DFT results

Within r2SCAN meta-GGA, KNa₂Ag₃P₂ (R-3m) is found to have a mean Bader charge on potassium atoms of 0.78 e, a mean Bader charge on sodium atoms of 0.84 e, a mean Bader charge on silver atoms of -0.12 e and a mean Bader charge on phosphorus atoms of -1.05 e.

SrAu2Zn3 (C2/m) was studied in r2SCAN meta-GGA, where its mean Bader charge on strontium atoms equals 1.45 e, its mean Bader charge on gold atoms equals -1.12 e and its mean Bader charge on zinc atoms equals 0.26 e.